Calculated properties

## beta-Si$_{3}$N$_{4}$, complex of C replacing N and an interstitial O atom, charge +2, spin 1/2, on the N site with 3 Si at a mean 1.73 Å, about C1 symmetry, nucleus: Si with 3 N at 1.70 to 1.72 Å and 1 C at 1.85 Å, 1.85 Å from the atom with the most spin
PBEsol on HSE06 geometries results
atomic spin population (Voronoi partitioning): 0.005 electrons